Computed values

BaMg2Zn2 (space group Cmmm) / DFT-PBEsol / lowest optical-branch frequency at the BZ center (negative for an imaginary mode): 56.49 cm⁻¹